With ωB97M-V//ωB97X-D3(BJ), we obtain for the gas-phase dissociative electron attachment e⁻ + HfCl(NMe2)2 → HfCl(NMe2)⁻ + NMe2 (remark: not checked against measurements) a thermochemical threshold energy at 0 K of 3.24 eV.
With r2SCAN with a full core hole, we obtain for an O atom (neighbours Zn at 2.08 Å (which has 4 O), In at 2.18 Å (6 O), In at 2.19 Å (5 O), In at 2.27 Å (5 O)) in low-density non-crystalline InGaZnO₄ (mass density 4.75 g/cm³) (defect-free quenched configuration #3, spectral broadening 1 eV, measured ZnO peak used as the energy calibration standard) (remark: such values missed their lab check; a learned potential made the glass) an onset of the O K-edge absorption (where the cross-section reaches 0.25 Mb) of 531.71 eV, a centroid of the O K-edge absorption (over 528 to 548 eV) of 538.02 eV, a peak energy of the O K-edge absorption (1st of 3 peaks) of 533.1 eV, a peak energy of the O K-edge absorption (2nd of 3 peaks) of 537.6 eV and a peak energy of the O K-edge absorption (3rd of 3 peaks) of 539.3 eV.
Calculations on Ga(OH)₂(H₂O)–SbH₂ + H2O (aqueous Ga–Sb cleavage, GaSb cluster model) (microsolvated by 3 additional waters, hydrolysis in pure water) with PBE0-D3(BJ)/SMD//B3LYP-D4 (remark: this method missed its lab check; the change with temperature is unreliable; the metal has fewer neighbors than in many solids, so may react far more easily than its film; the metal may hold too few waters; ωB97M-V's barriers on metals are below measured ones) yield a log10 of the Eyring rate per bond in s⁻¹ (80 °C, in pure water) of -1.3 and a log10 of the Eyring rate per bond in s⁻¹ (160 °C, in pure water) of -0.2.
With ωB97M-V//r2SCAN+rVV10, we obtain for the reaction O-Hf(OMe)3* + H2O → O-Hf(OH)(OMe)2* + MeOH (co-reactant's ligand exchange; following O-H* + Hf(OMe)4 → O-Hf(OMe)3* + MeOH; the grafted Hf is bonded to one O and one OH of the surface) on α-cristobalite SiO2(101) with 4.9 single silanols per nm² (1.63 nm² cell) (remark: r2SCAN+rVV10 missed its lab check on barriers) an activation barrier (from the adsorbed state) of 0.41 eV, a transition-state energy (relative to the separated reactants) of -0.48 eV, a reverse barrier (from the adsorbed products) of 0.33 eV and an overall barrier (largest rise from any state to a later one, desorption included) of 0.92 eV.
Calculations on the reaction N-H* + MoO2Cl2 → N-MoO2Cl* + HCl at a full inhibitor layer of acetylacetone (enol) (bound by Hacac + NH2* → C5H7O2* + NH3; 3.4 per nm²), less one molecule per cell, on amorphous Si₃N₄, surface groups: 4.3 NH₂/nm² + 4.3 NH/nm² (A = 1.16 nm², P = 10 Pa) with transition-state theory on optB88-vdW//r2SCAN+rVV10 (remark: not checked against measurements; its edge-sharing tetrahedra may be unusually reactive; one patch of a glass that a learned potential made; the slab has a lower form; with estimated vibrations) yield a Arrhenius activation energy of the reaction from the adsorbed state (400 °C) of 1.18 eV, a log10 of the rate constant of the reaction from the adsorbed state in s⁻¹ (400 °C) of 4.4, a log10 of the reverse rate constant in s⁻¹ (400 °C) of 11.6 and a log10 of the reaction probability per collision (400 °C) of -6.2.
Calculations on a free-standing ZrO₂ slab (parent phase: polar orthorhombic Pca21, orientation: (011), cation layers: 8) (substitutional N (positive side) and F (negative side) on O sites, 1 of each per 38 Å², polar c-axis) with r2SCAN+rVV10 (remark: not checked against measurements) yield a mean cation Bader charge in cation layer 7 (counted from the polarization's positive face) of 2.70 e and a mean cation Bader charge in cation layer 8 (counted from the polarization's positive face) of 2.63 e.
With RPBE on r2SCAN+rVV10 geometries, we obtain for one Cs atom on free-standing monolayer 1H-MoS2 with two neighbouring empty S columns (remark: not checked against measurements) a barrier to pass through the sheet from where it lands of 6.51 eV.
Calculations on AlH₂Cl adsorbed on the Al/Ni-terminated NiAl(110) surface with rev-vdW-DF2 yield a zero-point energy change on adsorption of 0.06 eV, a net Bader charge on the adsorbate of -0.05 e, a work function change on adsorption (one adsorbate per 0.94 nm²) of 0.42 eV and a highest harmonic wavenumber of the adsorbate of 1604 cm-1.
With scalar-relativistic r2SCAN, we obtain for the S–Mo pair (neutral atoms, isolated) (head-on approach along the lowest potential curve found, at the stated c.m. energy) (remark: not checked against measurements) a distance of closest approach (at 1 eV) of 1.670 Å, a distance of closest approach (at 3 eV) of 1.611 Å, a distance of closest approach (at 10 eV) of 1.472 Å, a distance of closest approach (at 30 eV) of 1.279 Å, a distance of closest approach (at 100 eV) of 1.021 Å and a distance of closest approach (at 300 eV) of 0.784 Å.
Calculations on the Se–Ru pair (neutral atoms, isolated) (head-on approach along the lowest potential curve found, at the stated c.m. energy) with scalar-relativistic MP2 (remark: not checked against measurements) yield a distance of closest approach (at 30 eV) of 1.341 Å, a distance of closest approach (at 100 eV) of 1.109 Å, a distance of closest approach (at 300 eV) of 0.877 Å, a distance of closest approach (at 1000 eV) of 0.632 Å and a distance of closest approach (at 3000 eV) of 0.4569 Å.
Calculations on an O atom (bonded to 2 Ga and 1 Zn; 2.93 Å from the defect) at an O vacancy (charge 0; the missing O was bonded to 2 Ga and 1 Zn; nearest metals Ga at 1.5 Å, Ga at 1.8 Å, Ga at 3.2 Å, Zn at 3.3 Å and Zn at 3.4 Å) in amorphous indium gallium zinc oxide with an atomic ratio of In:Ga:Zn = 1:1:2 with LAK on r2SCAN geometries (remark: such values missed their lab check; a learned potential made the glass; includes a lasting rearrangement of the glass) yield a quadrupole coupling C_Q of ¹⁷O of -5.45 MHz.
Calculations on the electron-induced dipolar dissociation of gaseous WH₂F₃ into H⁻ and WHF₃⁺ with B2GP-PLYP-D3(BJ)//ωB97X-D3(BJ) (remark: not checked against measurements) yield a thermochemical threshold energy at 0 K of 10.18 eV.